TaRuPdPt (space group Pmmm, no. 47) / r²SCAN / quadrupole coupling size (Ru): 50.7 MHz / highest NQR line (Ru): 14.5 MHz / field gradient Vzz (Pd): -3.28 ×10²¹ V/m² / field gradient's asymmetry (Pd): 0.29 / quadrupole coupling size (Pd): 52.3 MHz / highest NQR line (Pd): 15.4 MHz
AlSbO₃ (space group P2₁2₁2₁, no. 19) / r2SCAN+rVV10 / quadrupole coupling size (Sb): 570 MHz / highest NQR line (Sb): 162 MHz
PdCuAu₂ (space group P4/mmm, no. 123) / r²SCAN / quadrupole coupling size (Cu): 3.98 MHz / highest NQR line (Cu): 1.99 MHz
NbIrAuZn (space group P4mm, no. 99) / r²SCAN / quadrupole coupling size (Zn): 3.61 MHz / highest NQR line (Zn): 1.08 MHz
ZrGaH (space group Pnma, no. 62) / r²SCAN / quadrupole coupling size (Ga): 8.85 MHz / highest NQR line (Ga): 4.77 MHz / field gradient Vzz (H): -0.32 ×10²¹ V/m² / field gradient's asymmetry (H): 0.05 / quadrupole coupling size (H): 0.022 MHz / highest NQR line (H): 0.017 MHz
RbNaCdCl₄ (space group P2₁/m, no. 11) / r2SCAN+rVV10 / quadrupole coupling size (Na): 1.84 MHz / highest NQR line (Na): 0.929 MHz / field gradient Vzz (Cd): 5.56 ×10²¹ V/m² / field gradient's asymmetry (Cd): 0.67
CaEuNCl (space group R3m, no. 160) / r²SCAN / quadrupole coupling size (Eu): 82.2 MHz / highest NQR line (Eu): 24.6 MHz / field gradient Vzz (N): 0.96 ×10²¹ V/m² / field gradient's asymmetry (N): 0.00 / quadrupole coupling size (N): 0.474 MHz / highest NQR line (N): 0.356 MHz
K₁₁LiMn₄O₁₆ (space group I-42m, no. 121) / r2SCAN+U / quadrupole coupling size (Mn): 3.27 MHz / highest NQR line (Mn): 0.886 MHz
Mg₇PdIn₂ (space group C2/c, no. 15) / r²SCAN / quadrupole coupling size (In): 163 MHz / highest NQR line (In): 25.9 MHz
InVO₂ (space group C2/m, no. 12) / r2SCAN+U / quadrupole coupling size (V): 9.39 MHz / highest NQR line (V): 1.92 MHz / field gradient Vzz (O): 3.49 ×10²¹ V/m² / field gradient's asymmetry (O): 0.32 / quadrupole coupling size (O): 2.16 MHz / highest NQR line (O): 0.636 MHz
SrHf₂S₄ (space group Cmcm, no. 63) / r²SCAN / quadrupole coupling size (Hf): 656 MHz / highest NQR line (Hf): 131 MHz
K₃LaBi₂O₆ (space group P-3m1, no. 164) / r²SCAN / quadrupole coupling size (Bi): 561 MHz / highest NQR line (Bi): 93.5 MHz / field gradient Vzz (O): 7.52 ×10²¹ V/m² / field gradient's asymmetry (O): 0.18 / quadrupole coupling size (O): 4.66 MHz / highest NQR line (O): 1.39 MHz
ScRu₂Ga (space group P4/mmm, no. 123) / r²SCAN / quadrupole coupling size (Ru): 43.0 MHz / highest NQR line (Ru): 12.9 MHz / field gradient Vzz (Ga): 3.77 ×10²¹ V/m² / field gradient's asymmetry (Ga): 0.00 / quadrupole coupling size (Ga): 15.6 MHz / highest NQR line (Ga): 7.79 MHz
Zr₃Ni₃As₄ (space group I-43d, no. 220) / r²SCAN / quadrupole coupling size (Ni): 3.62 MHz / highest NQR line (Ni): 1.81 MHz / field gradient Vzz (As): -8.40 ×10²¹ V/m² / field gradient's asymmetry (As): 0.00 / quadrupole coupling size (As): 63.2 MHz / highest NQR line (As): 31.6 MHz
CrTiO₄ (space group P2/c, no. 13) / r2SCAN+U / quadrupole coupling size (Ti): 17.2 MHz / highest NQR line (Ti): 3.49 MHz
KLiTiS3 (space group C2/c) / r²SCAN / quadrupole coupling size (Li): 0.036 MHz / highest NQR line (Li): 0.020 MHz / field gradient Vzz (Ti): -1.32 ×10²¹ V/m² / field gradient's asymmetry (Ti): 0.80 / quadrupole coupling size (Ti): 7.86 MHz / highest NQR line (Ti): 1.57 MHz